First-principles data

formula	space group	case	method	remark	result
AlGaGeLaZn	P4mm, tetragonal	2 + 2 superlattice	r2SCAN	-	density 6.198 g/cm³; mean distance to the nearest neighbour 2.659 Å; lattice constant a 4.368 Å; lattice constant c 20.98 Å; mean distance from Al to its 8 nearest neighbours 2.842 Å; mean distance from Ga to its 8 nearest neighbours 2.833 Å
TiCoB3	Cmcm	-	vdW-DF2	-	volume 9 Å³/atom
ordered Hf2AuAl0.5In0.5	P4/nmm, tetragonal	2 + 2 superlattice	PBEsol	-	formation energy -0.4 eV/atom
SrCu3Si	P4/nmm	-	PBEsol	-	density of states within about 0.4 eV of the Fermi level 0.436 states/eV per atom; highest zone-centre vibration of the computed cell 356.8 cm⁻¹
Au2In2Sn	P3m1, trigonal	-	TM	-	density of states within about 0.4 eV of the Fermi level 0.418 states/eV per atom
hexagonal SnTi3	-	-	BEEF-vdW	-	formation energy -0.3 eV/atom
AlPRb	C2/m, monoclinic	-	r2SCAN	-	electron effective mass 0.48 m_e
AsHfPRh2	P3m1, trigonal	1 + 1 superlattice	vdW-DF	-	density of states within about 0.4 eV of the Fermi level 0.524 states/eV per atom
Ge2Y	C2/m, monoclinic	-	r2SCAN	-	lattice constant a 10.52 Å; lattice constant b 3.915 Å; lattice constant c 6.583 Å; density 5.924 g/cm³; mean distance to the nearest neighbour 2.667 Å; β of the conventional cell 104.5 °
C4HfNbSi2	Pm, monoclinic	2 + 2 superlattice	HSE06	doubtful: it includes the strain energy of another functional's geometry	formation energy -0.1 eV/atom
ordered Mo0.5W0.5Ni3	P4/mmm, tetragonal	1 + 1 superlattice	r2SCAN	doubtful: the cells may be in different spin or electronic states, so their differences needn't come from the stated change	formation energy 0.1 eV/atom
ordered Zr0.5Ti0.5Ir3	Fm-3m, cubic	1 + 1 superlattice	MACE-MPA-0 (machine-learned potential)	-	formation energy -0.7 eV/atom
As2Ni2Yb	I4/mmm, tetragonal	-	PET-OMat-S (machine-learned potential)	-	shear modulus (Hill average) 37.15 GPa; Young's modulus (Hill average) 100.8 GPa; elastic constant C11 178.7 GPa; elastic constant C12 66.88 GPa; elastic constant C13 99.58 GPa; elastic constant C33 171.0 GPa
CoNbSi	F-43m, cubic	-	RPA@r2SCAN	-	formation energy -0.5 eV/atom
AuCuInNi	P42/mmc, tetragonal	-	PBEsol	-	volume 15 Å³/atom
BrClI2Ti	Cmmm, orthorhombic	1 + 1 superlattice	HSE06+D3	-	computed band gap 1.4 eV